Computed values

We ran MS-B86bl on rhombohedral V₈Ga₄BC₃ (R3m) (remark: doubtful: it includes the strain energy of another functional's geometry) and found that its mixing energy relative to V₂GaC and V₂GaB in the R3m structure is -5.693 meV atom⁻¹.